Simulation summary

| compound | case | method | remark | log10 of the equilibrium fractional coverage by the intact molecule, ignoring reactions (250 °C) |
|---|---|---|---|---|
| amorphous HfO2 surface with an OH density of 6.7 nm⁻² | bis(ethylcyclopentadienyl)ruthenium adsorbed on a full inhibitor layer of (dimethylamino)trimethylsilane (bound by SiMe3(NMe2) + H* → SiC3H9* + C2H7N; 2.5 per nm²), A = 1.19 nm², P = 10 Pa | transition-state theory on ωB97M-V//r2SCAN+rVV10 | not checked against measurements; one patch of a glass that a learned potential made; with estimated vibrations | -5.2 |
| amorphous Al2O3 with 7.2 OH per nm² | tricarbonyl(cycloheptatriene)molybdenum adsorbed on a full inhibitor layer of (dimethylamino)trimethylsilane (bound by SiMe3(NMe2) + H* → SiC3H9* + C2H7N; 2.7 per nm²), less one molecule per cell,, 1.11 nm² cell, gas at 10 Pa | transition-state theory on rev-vdW-DF2//r2SCAN+rVV10 | not checked against measurements; one patch of a glass that a learned potential made; the slab has a lower form; with estimated vibrations | -8.2 |
| amorphous Ta2O5 surface with an OH density of 4.7 nm⁻² | trichloro(cyclopentadienyl)hafnium adsorbed, A = 1.27 nm², P = 10 Pa | transition-state theory on optB88-vdW//r2SCAN+rVV10 | not checked against measurements; includes a surface proton's move; one patch of a glass that a learned potential made; the slab has a lower form | 0.0 |
| Si(100)-(2×1), with one H on each dimer atom, carrying the product of Mo(CO)6 → Mo(CO)5* + CO | H2 adsorbed, A = 1.18 nm², P = 10 Pa | transition-state theory on optB88-vdW//r2SCAN+rVV10 | not checked against measurements | -6.8 |